DFT results

With HSE, we obtain for a near-interface Si dangling bond backed by three Si, SiO<sub>2</sub> on Si(001), model 3 (0.8 Å into the Si from interface 2, total charge +1, reaction: Si-H + H on an anion → bare Si + H2) (remark: one path at one site in one model; the H2 is bound to the site; the reactants have a lower arrangement; this method missed its lab check) a forward barrier of 0.29 eV and a reaction energy (final less initial state) of 0.04 eV.